* beta-Cu2BaS2: HSE06 calculated smallest direct gap 1.45 eV, bandgap calculated with spin–orbit coupling (SOC) 1.44 eV [lab value: Cu2BaS2 (α, Pnma): band gap = 2.3 eV]
* monoclinic ordered K0.5Na1.5CuAs (No. 6): HSE06 calculated smallest direct gap 1.72 eV, bandgap calculated with spin–orbit coupling (SOC) 1.20 eV
* orthorhombic Sn3PbTe4 (No. 65): GW (G₀W₀@HSE06) calculated smallest direct gap 0.31 eV, renormalisation factor Z at the valence-band maximum 0.77, renormalisation factor Z at the conduction-band minimum 0.77
* Au2O(SeO3)2 (Pba2): HSE06 calculated smallest direct gap 3.00 eV, bandgap calculated with spin–orbit coupling (SOC) 3.04 eV, calculated Eg^dir (with SOC) 3.06 eV
* trigonal PtBiRaO6 (No. 149): r2SCAN calculated smallest direct gap 0.25 eV, bandgap calculated with spin–orbit coupling (SOC) 0.09 eV
* AgPbAsS3 (P21/c): HSE06 calculated smallest direct gap 2.09 eV, bandgap calculated with spin–orbit coupling (SOC) 1.84 eV, calculated Eg^dir (with SOC) 1.86 eV
* orthorhombic CoYB2 (No. 62): HSE06 calculated smallest direct gap 0.90 eV
* monoclinic WFeSr2O6 (No. 14): HSE06 calculated smallest direct gap 2.02 eV, bandgap calculated with spin–orbit coupling (SOC) 1.96 eV
* Mn3Sn2V(PO4)6 (R3): HSE06 calculated smallest direct gap 2.28 eV, bandgap calculated with spin–orbit coupling (SOC) 2.27 eV
* hexagonal CaAs (No. 189): GW (G₀W₀@HSE06) calculated smallest direct gap 2.01 eV, renormalisation factor Z at the valence-band maximum 0.78, renormalisation factor Z at the conduction-band minimum 0.79
* monoclinic V2SnPbO8 (No. 12): HSE06 calculated smallest direct gap 4.30 eV, bandgap calculated with spin–orbit coupling (SOC) 4.18 eV, calculated Eg^dir (with SOC) 4.26 eV
* orthorhombic InY2O4Br (No. 63): HSE06 calculated smallest direct gap 4.75 eV, bandgap calculated with spin–orbit coupling (SOC) 4.72 eV
* tetragonal V2ThPbO8 (No. 119): HSE06 calculated smallest direct gap 3.92 eV, bandgap calculated with spin–orbit coupling (SOC) 3.37 eV, calculated Eg^dir (with SOC) 3.86 eV
* rhombohedral Ac3CeCs3S8 (No. 166): HSE06 calculated smallest direct gap 2.60 eV, bandgap calculated with spin–orbit coupling (SOC) 2.42 eV, calculated Eg^dir (with SOC) 2.42 eV
* monoclinic UNa5S5 (No. 12): r2SCAN calculated smallest direct gap 1.40 eV, bandgap calculated with spin–orbit coupling (SOC) 1.07 eV
* rhombohedral AcBr2F (No. 160): HSE06 calculated smallest direct gap 5.55 eV, bandgap calculated with spin–orbit coupling (SOC) 5.20 eV, calculated Eg^dir (with SOC) 5.42 eV